Calculated properties

1. orthorhombic ditungsten carbide (101) on top of tetragonal TaRu(101): r²SCAN+rVV10 work of separation per unit area 4.89 J/m2, d$_{min}$ (film–substrate) 2.14 Å, Φ(W$_2$C) − Φ(TaRu) -0.121 eV
2. HfSeS on BiITe: r²SCAN+rVV10 with HSE06 band edges CBO (HfSeS relative to BiITe) -0.0918 eV